DFT results

CCSD(T)//ωB97X-D3(BJ) gives gaseous CF3COOH (name: trifluoroacetic acid) (remark: the ion is at best metastable) an adiabatic electron affinity of -0.07 eV.

HSE06 hybrid DFT predicts that silicon on the hafnium site in polar orthorhombic hafnium dioxide [Pca2<sub>1</sub>, #29] (charge -1, spin 1/2, about C1 symmetry, nucleus: Si with 3 O at 1.68 to 1.71 Å, part of the defect and with the most spin) (remark: the electron may be partly the host's own; the isotropic part lacks core polarization) has a principal ²⁹Si hyperfine value (smallest in size) of -1722 MHz, a principal ²⁹Si hyperfine value (middle in size) of -1723 MHz and a principal ²⁹Si hyperfine value (largest in size) of -1898 MHz.

harmonic transition-state theory on RPBE//rev-vdW-DF2 gives the surface reaction cyclo[CH(SiCl<sub>3</sub>)CHCHCHCH]* → (C5H5)* + SiCl<sub>3</sub>* over the Si-terminated (111) plane of CoSi<sub>2</sub> (remark: the reactant is unbound in this method, so this means little) a log10 of the forward rate constant in s⁻¹ (200 °C) of -6.8, a log10 of the forward rate constant in s⁻¹ (300 °C) of -3.6 and a log10 of the forward rate constant in s⁻¹ (400 °C) of -1.4.

r²SCAN + a Boltzmann size-effect model predicts that L12 ZrIr<sub>3</sub> [Pm-3m, #221] (single-crystalline, (110) top surface, in-plane current with I ⟂ [001], specularity parameter p = 0 at all surfaces) (remark: not checked against measurements; its bulk resistivity comes from a calculation that missed its lab check) has a thin-film resistivity at 295 K (5 nm thick) of 16.4 μΩ cm, a thin-film resistivity at 295 K (10 nm thick) of 13.1 μΩ cm and a thin-film resistivity at 295 K (20 nm thick) of 11.2 μΩ cm.

rev-vdW-DF2 on r²SCAN+rVV10 geometries predicts that the reaction Si-C + H2 → Si-H + H-C of one molecule with one Si-C bond in amorphous SiC:H with a hydrogen content of 42 at.% (simulation cell Si<sub>40</sub>C<sub>44</sub>H<sub>60</sub>) (at one 1.94 Å bond picked for a low transition state, with the attacked Si bonded to 3 C and 1 Si, and the leaving C to 1 H and 3 Si at angles of 105°, 111° and 112° to the bond) (remark: the same calculation in r2SCAN+rVV10 missed its lab check on reaction energies; the glass is a bond-switching model) has a reaction energy (from the free gas and the empty glass, negative if favourable) of 0.02 eV.

r²SCAN with semicore states predicts that an O atom (bonded to 3 Ga at 1.83 to 1.98 Å) (the lower in coupling of 2 such) in amorphous Ga<sub>2</sub>O<sub>3</sub> (melt-quench model no. 1, without defects) (remark: such values missed their lab check; a learned potential made the glass) has a quadrupole coupling C_Q of ¹⁷O of 5.51 MHz.

rev-vdW-DF2 predicts that the band of the bend of GeH bonded to three Ge (4 modes per cell) at the reacting site before the step H2S(g) → SH* + H* (at two bonded surface atoms (bare Ge and bare Ge)) on Ge(110) with adsorbed H covering the rest of the surface (A<sub>cell</sub> = 1.4 nm²) has a harmonic wavenumber (intensity-weighted mean) of 539 cm-1.

harmonic transition-state theory on RPBE//rev-vdW-DF2 gives the reaction TiCpCl3* → TiCpCl2* + Cl* on Si-terminated C49-TiSi2(021) (axes a < c < b) (remark: DFT didn't follow the whole path) a log10 of the reaction probability per collision from the gas (300 °C) of -14.6.

harmonic transition-state theory on r²SCAN+rVV10//rev-vdW-DF2 gives the reaction Rh(chd)* + O* → Rh(cyclo[CH2CHCHCHCHCH])* + OH* on Rh(211) (chd: 1,3-cyclohexadiene) (remark: the same calculation in rev-vdW-DF2 missed its lab check on barriers; the slab's lower magnetic state isn't used) a log10 of the forward rate constant in s⁻¹ (200 °C, per site at unit coverages) of -0.6, a log10 of the forward rate constant in s⁻¹ (300 °C, per site at unit coverages) of 1.9, a log10 of the forward rate constant in s⁻¹ (400 °C, per site at unit coverages) of 3.6 and a log10 of the backward rate constant in s⁻¹ (300 °C, per site at unit coverages) of -3.8.

r²SCAN+rVV10 on rescaled r²SCAN geometries gives F bound to the Ru vacancy in Ru<sub>2</sub>Al<sub>3</sub> [I4/mmm, #139] (fluorine absorbed from gaseous F<sub>2</sub> at a site bordered by 5 Al, counting the cost of creating the vacancy by moving one Ru to its elemental phase) (remark: not checked against measurements) a solution energy (without zero-point energy) of -0.81 eV and a solution energy (with zero-point energy from r2SCAN) of -0.80 eV.

ωB97M-V//ωB97X-D3(BJ) predicts that the gas-phase dissociative ionization e⁻ + IMe → C4H5N2 (SMILES C[N+]1=[C-][N]C=C1) + CH3⁺ + 2 e⁻ (parent molecule: 1,3-dimethylimidazol-2-ylidene) has a thermochemical threshold energy at 0 K of 13.06 eV.

CCSD(T)//PBE0-D3(BJ) gives the gas-phase reaction SnCl3(NC4H8) → SnCl3 + NC4H8 (NC4H8: pyrrolidino) (remark: not checked against measurements) a bond dissociation enthalpy at 298 K of 252.9 kJ/mol.

HSE06 on r²SCAN+rVV10 geometries predicts that Sc- and Nb-codoped o-HfO<sub>2</sub> (Pca2₁), Sc at 3.12% and Nb at 3.12% of the cation sublattice (zero external stress, single Hf<sub>30</sub>ScNbO<sub>64</sub> SQS cell, concerted ferroelectric switching by O migration across the cation layers via Pbcm) (remark: not checked against measurements) has a switching barrier of 195.4 meV per formula unit.

r²SCAN ΔSCF on r²SCAN+rVV10 geometries predicts that a surface O atom (bonded to 2 Al, and to Zr of the adsorbate; accepting an H bond from O; level with the adsorbate-free surface's top heavy atom) beside the adsorbed product of the step O-H* + ZrCl4 → O-ZrCl3* + HCl on hydroxylated (0001) surface of α-Al<sub>2</sub>O<sub>3</sub> with a bridging OH density of 15.3 nm⁻² (areal coverage of 0.73 per square nanometer) (remark: its lab check passed, but had no case like this; the product may have lower forms) has a core-level O 1s binding energy (from the vacuum level of the adsorbate-free surface, calibrated to one measured line) of 534.13 eV, a core-level O 1s binding-energy shift (relative to the substrate's own line) of -0.11 eV, an initial-state part of the O 1s shift (relative to the substrate's own line) of 0.22 eV and a final-state (screening) part of the O 1s shift (relative to the substrate's own line) of -0.33 eV.

HSE06 on r²SCAN geometries gives an In atom (bonded to 5 O; 3.34 Å from the defect) at an O vacancy holding one H (charge -1; as H on metal; the missing O was bonded to 1 Ga and 2 Zn; nearest metals Zn at 1.6 Å, Zn at 1.9 Å, Ga at 2.0 Å, Zn at 2.9 Å and Ga at 3.3 Å) in amorphous indium gallium zinc oxide with an atomic ratio of In:Ga:Zn = 1:1:2 (remark: such values missed their lab check, which had only other elements; a learned potential made the glass; it may ionize in a larger cell; metals trap two of the electrons, and in HSE06 such forms are almost never as stable as charge +1) a quadrupole coupling C_Q of ¹¹⁵In of -321 MHz.

RPBE//r²SCAN+rVV10 gives the reaction Zr* + 4 F* + 3 CF3COOH(g) → Zr vacancy + ZrF(CF3COO)3(g) + 3 HF(g) at a top Zr atom (originally bonded to 6 F) on β-ZrF4(100) (1.54 nm² cell) (remark: r2SCAN+rVV10 missed its lab check on which materials etch) an overall reaction energy per atom removed of 1.98 eV.